Simulation summary

orthorhombic In6P4SbAs (C222) by r²SCAN -> effective mass of electrons 0.04 m0
MoSeTe (P63mc) by optB88-vdW -> effective mass of electrons 0.50 m0
tetragonal Cs2SiCl5F (I4mm) by r²SCAN -> effective mass of electrons 0.68 m0
orthorhombic Sn2SiGeO8 (Immm) by rVV10 -> effective mass of electrons 0.19 m0
tetragonal Rb2ClF (P4/mmm) by LAK -> effective mass of electrons 0.47 m0
tetragonal HfO2 (P42/nmc) by optB88-vdW -> effective mass of electrons 0.90 m0
rhombohedral CsRbO6Cl2 (R3m) by LDA -> effective mass of electrons 1.69 m0
monoclinic Ge4SnSiN8 (Pm) by PBEsol -> effective mass of electrons 0.26 m0
monoclinic Sb2NbVO10 (Pm) by SCAN (remark: doubtful) -> effective mass of electrons 0.61 m0
monoclinic Ge3Si3P4As2 (Cm) by r²SCAN+D3(BJ) -> effective mass of electrons 0.30 m0
monoclinic In3Se2S (Cm), 2D sheet, 1-layer by vdW-DF2 -> effective mass of electrons 0.20 m0
monoclinic Bi3SbSeTe5 (Cm), 2D sheet, 3 ML by r²SCAN+D3(BJ) -> effective mass of electrons 0.13 m0
Cd4S3Te (Pmm2) by PBE -> effective mass of electrons 0.08 m0
MoO3-II (P21/m), sheet, 1 layer by vdW-DF-C09 -> effective mass of electrons 0.64 m0
W2MoS4Se2 (Cm) by PBE+D3(BJ) (remark: doubtful) -> effective mass of electrons 0.60 m0
orthorhombic AgInTe2 (Fdd2) by r²SCAN -> effective mass of electrons 0.06 m0
Cs2PtCl3F3 (Fmm2) by r²SCAN (remark: doubtful) -> effective mass of electrons 1.14 m0
BiSbSe2I2 (P21/m) by PBE+D3(BJ) -> effective mass of electrons 0.28 m0
tetragonal HfTi3O8 (I-42m) by GLLB-SC (remark: doubtful) -> effective mass of electrons 1.78 m0
trigonal Si3GeO8 (P3) by r²SCAN+rVV10 -> effective mass of electrons 0.61 m0
WSSe (P3m1) by MS2 (remark: doubtful) -> effective mass of electrons 0.70 m0
B2CSe (R3m) by PBE (remark: doubtful) -> effective mass of electrons 0.50 m0
monoclinic SnGeTe2 (Cm) by PBEsol (remark: doubtful: the gap is so narrow that the bands may be inverted) -> effective mass of electrons 0.15 m0
trigonal In9Ga3Se9TeS2 (P31m) by LDA (remark: doubtful: the gap is so narrow that the bands may be inverted) -> effective mass of electrons 0.06 m0